{"compound": "TiB/AlAs(001) interface", "method": "r²SCAN with HSE06 band edges", "remark": "this method failed its lab check", "electron injection barrier [eV]": 0.70, "hole injection barrier [eV]": 1.29}
{"compound": "substitutional Bi on Ge or Si sites at the Si₀.₅Ge₀.₅/Ge(001) interface", "system": "1.55×10¹⁴ per cm²", "method": "HSE06 hybrid DFT", "remark": "the alloy is an ordered stand-in", "E_seg (from bulk Ge) [eV]": -0.08, "E_seg (relative to bulk Si₀.₅Ge₀.₅) [eV]": 0.03, "E(impurity in Si₀.₅Ge₀.₅) − E(impurity in Ge) [eV]": -0.11}
{"compound": "Mg(0001) on top of graphite-structured C(0001)", "method": "r²SCAN+rVV10", "interfacial distance [angstrom]": 3.93}
{"compound": "PrCd(110) [Pm3̄m] deposited on BaMg₂P₂(0001) [P3̄m1]", "method": "r²SCAN+rVV10", "shortest distance across the interface [angstrom]": 2.89, "interface dipole [eV]": 0.52}
{"compound": "TiGe₂(111) [Fddd] deposited on Ga₂Te₅(101) [I4/m]", "method": "r²SCAN+rVV10", "remark": "this method failed a lab check: work of separation", "work of separation [J/m²]": 0.78}
{"compound": "Pd(111) on top of brookite-structured TiO₂(110)", "method": "r²SCAN+rVV10", "remark": "this method failed a lab check: a work of adhesion's change between two substrates", "work of separation [J/m²]": 0.97, "work of adhesion (lesser of the work of separation and twice the metal surface energy) [J/m²]": 0.97, "contact angle [degrees]": 119}
{"compound": "a-Nb₀.₆Si₀.₄O₁.₉₇N₀.₂₂/GaN gate stack", "method": "r²SCAN with hybrid band edges", "remark": "a learned potential made the glass", "valence band offset (barrier for holes) [eV]": 0.986}
{"compound": "OsAl₂(001) [I4/mmm] deposited on Ba₃V₂O₈(011̄2) [R3̄m]", "method": "r²SCAN+rVV10", "work of separation [J/m²]": 1.13, "shortest distance across the interface [angstrom]": 1.82, "interface dipole [eV]": 1.28}
{"compound": "TaAs₂(100) [C2/m] deposited on SnSe₂(0001) [P3̄m1]", "method": "r²SCAN+rVV10", "remark": "this method failed a lab check: work of separation", "work of separation [J/m²]": 0.94}
{"compound": "β-Ga1.5Al0.5O3–β-Al1.25In0.25Ga0.5O3 heterointerface, coherently strained to (2̄01)-oriented β-Ga1.5Al0.5O3", "method": "a dielectric-dependent hybrid+SOC", "conduction band offset ΔE_c (positive if lower in β-Ga1.5Al0.5O3) [eV]": 0.416, "calculated band gap of β-Ga1.5Al0.5O3 [eV]": 5.554, "calculated band gap of β-Al₁.₂₅In₀.₂₅Ga₀.₅O₃ [eV]": 6.019}
{"compound": "I4/mmm MoSi2(001) on Imm2 SrSi6N8(100)", "method": "r²SCAN+rVV10", "remark": "this method failed a lab check: work of separation", "work of separation [J/m²]": 2.22}
{"compound": "β-Ga1.75In0.25O3–β-Ga2O3 heterointerface, coherently strained to (001)-oriented β-Ga1.75In0.25O3", "method": "a dielectric-dependent hybrid+SOC", "conduction band offset ΔE_c (positive if lower in β-Ga1.75In0.25O3) [eV]": 0.106, "calculated band gap of β-Ga1.75In0.25O3 [eV]": 4.739, "calculated band gap of β-Ga₂O₃ [eV]": 4.800}
{"compound": "La(111) on top of NiSi(011)", "method": "r²SCAN+rVV10", "interfacial distance [angstrom]": 1.85}
{"compound": "NbAu₂(101̄1) [P6/mmm]/B(112̄0) [R3̄m] interface", "method": "r²SCAN+rVV10 with HSE06 band edges", "remark": "this method failed a lab check: a barrier's change between two metals on one substrate", "electron injection barrier [eV]": 2.14, "hole injection barrier [eV]": -0.09}
{"compound": "Ti(0001) on top of LaScO₃(001)", "method": "r²SCAN+rVV10", "remark": "this method failed a lab check: a work of adhesion's change between two substrates", "work of separation [J/m²]": 2.40, "work of adhesion (lesser of the work of separation and twice the metal surface energy) [J/m²]": 2.40, "contact angle [degrees]": 90}
{"compound": "P42/mnm RuO2(100) on I-42d ZnGeP2(110)", "method": "r²SCAN+rVV10 with HSE06 band edges", "remark": "this method failed a lab check: a barrier's change between two metals on one substrate", "electron injection barrier [eV]": 0.95, "hole injection barrier [eV]": 0.91}